DFT results

We ran PET-OMat-S (machine-learned potential) on the neutral Ge vacancy in GeSi₂ (space group Imm2) (30-atom cell, Si-rich) and found that its energy of formation is 3.58 eV.
We ran MACE-MPA-0 (machine-learned potential) on the neutral C self-interstitial in tin carbide SnC (space group P6₃mc) (36-atom cell, Sn-rich) and found that its energy of formation is 0.83 eV.
When the neutral Si self-interstitial in HfSSi (space group P4/nmm) (under -1% of biaxial strain in the (001) plane, 24-atom cell, from the pure elements) is calculated with LDA (remark: doubtful: it includes the strain energy of another functional's geometry), the energy of formation is 5.27 eV.
We ran PET-OMAD-S+D3(BJ) (machine-learned potential) on a neutral Ge antisite on the Se site (next to 1 Ge and 2 Sn) in GeSe₆Sn₂ (space group C2/m) (27-atom cell, from the pure elements) and found that its energy of formation is 0.57 eV.
We ran SevenNet-0 (machine-learned potential) on a neutral N-on-Al antisite in a sheet of AlN (32-atom cell, Al-rich) and found that its energy of formation is 9.23 eV.
When the neutral In vacancy in scandium indium aluminum oxide ScInAl₂O₆ (space group R3) (40-atom cell, from the pure elements) is calculated with PBE (remark: doubtful: it includes the strain energy of another functional's geometry), the energy of formation is 7.55 eV.
When a neutral Na vacancy (next to 4 Ag, 1 Se and 4 Te) in Na4Ag4SeSTe2 (space group I4mm) (24-atom cell, from the pure elements) is calculated with PET-OMat-S+D3(BJ) (machine-learned potential), the energy of formation is 1.96 eV.
When a neutral Si vacancy (site 4 of 4) in Si (space group P-1) (32-atom cell, from the pure elements) is calculated with spline MEAM (force field), the energy of formation is 2.59 eV.
We ran r2SCAN on the neutral Cd vacancy in cadmium indium selenide CdIn₂Se₄ (space group P-42m) (28-atom cell, from the pure elements) and found that its energy of formation is 2.98 eV.
We ran r2SCAN on the neutral O interstitial in Ge₃Si₂Sn (space group P3m1) (24-atom cell, from the pure elements) (remark: doubtful: it includes the strain energy of another functional's geometry) and found that its energy of formation is -2.31 eV.
When a neutral Sb-on-Al antisite in Ga2AlAsSb2 (space group Imm2) (30-atom cell, from the pure elements) is calculated with PET-OMAD-S (machine-learned potential), the energy of formation is 1.54 eV.
We ran PBEsol on the neutral Nb vacancy in tantalum niobium carbide TaNbC₂ (space group R-3m) (28-atom cell, from the pure elements) and found that its energy of formation is 4.47 eV.
When a neutral Te vacancy (site 6 of 7) in Mo4SeTe7 (space group P3m1) (36-atom cell, from the pure elements) is calculated with LDA (remark: doubtful: it includes the strain energy of another functional's geometry), the energy of formation is 2.88 eV.
When a neutral Zr vacancy in Zr6AlSn (space group Pm-3) (32-atom cell, from the pure elements) is calculated with r2SCAN, the energy of formation is 1.87 eV.
When the neutral Ge vacancy (next to 1 Ge and 3 Si) in Ge₂Si₃ (space group Cm) (30-atom cell, Si-rich) is calculated with PET-OMat-S (machine-learned potential), the energy of formation is 2.26 eV.
When a neutral Nb antisite on the vanadium site in niobium vanadium nitride NbVN₂ (space group Pmm2) (32-atom cell, from the pure elements) is calculated with MACE-MPA-0 (machine-learned potential), the energy of formation is -0.33 eV.
When the neutral Cu vacancy in stannite-type Cu₂GeS₄Zn (32-atom cell, from the pure elements) is calculated with r2SCAN, the energy of formation is 0.75 eV.
When the neutral Te vacancy (site 6 of 6) in cadmium mercury telluride CdHgTe₂ (space group Cm) (36-atom cell, from the pure elements) is calculated with r2SCAN, the energy of formation is 1.69 eV.
When a neutral Ga vacancy (site 3 of 4) in Ga4TeSeS2 (space group P3m1) (32-atom cell, from the pure elements) is calculated with LDA (remark: doubtful: it includes the strain energy of another functional's geometry), the energy of formation is 3.05 eV.
We ran PBEsol on a neutral Al antisite on the In site in indium aluminum antimonide InAlSb₂ (space group P-4m2) (32-atom cell, from the pure elements) (remark: doubtful) and found that its energy of formation is -0.08 eV.
When the neutral Li interstitial in 2H-MoSe₂ (24-atom cell, Se-rich) is calculated with PBE+D3(BJ), the energy of formation is -0.36 eV.
We ran LAK on the neutral Hf vacancy in CHfNTi (space group P4/mmm) (under -1% of biaxial strain in the (001) plane (on the ordered crystal's own axes), 32-atom cell, from the pure elements) (remark: doubtful: it includes the strain energy of another functional's geometry) and found that its energy of formation is 3.82 eV.
We ran PBEsol+D3 on a neutral I vacancy in NaLaBiI (space group P4/mmm) (32-atom cell, from the pure elements) (remark: doubtful: it includes the strain energy of another functional's geometry) and found that its energy of formation is 4.06 eV.
When a neutral Se vacancy in MoSeTe (space group P-6m2) (24-atom cell, from the pure elements) is calculated with rVV10 (remark: doubtful: it includes the strain energy of another functional's geometry), the energy of formation is 3.05 eV.
When the neutral In vacancy in indium telluride InTe (space group P6₃/mmc) (32-atom cell, Te-rich) is calculated with PET-OMat-S+D3(BJ) (machine-learned potential), the energy of formation is 1.34 eV.
When a neutral As antisite on the Ga site in CuAu-ordered AsGa₂Sb (space group P-4m2) (32-atom cell, from the pure elements) is calculated with PET-OMat-S (machine-learned potential), the energy of formation is 1.39 eV.
We ran PBE on a neutral O vacancy (site 3 of 4) in CaGa4O7 (space group C2/c) (24-atom cell, from the pure elements) and found that its energy of formation is 4.13 eV.
When a neutral B interstitial in pyrite-type SiP2 (space group Pa-3) (24-atom cell, P-rich) is calculated with PBEsol, the energy of formation is 1.40 eV.
When a neutral W-on-Mo antisite in WMoS4 (space group P-6m2) (24-atom cell, from the pure elements) is calculated with MACE-MPA-0+D3(BJ) (machine-learned potential), the energy of formation is 0.10 eV.
When the neutral Te vacancy in BeS₂TeZn₂ (space group Imm2) (30-atom cell, from the pure elements) is calculated with PBE, the energy of formation is 2.02 eV.
We ran PET-MAD-S 1.6+D3(BJ) (machine-learned potential) on the neutral Cd vacancy in CdHgSSe (space group P3m1) (36-atom cell, from the pure elements) and found that its energy of formation is 3.20 eV.
We ran MACE-MPA-0 (machine-learned potential) on the neutral Ta vacancy (site 1 of 2) in tantalum niobium vanadium nitride Ta₂NbVN₄ (space group Cm) (24-atom cell, from the pure elements) and found that its energy of formation is 2.02 eV.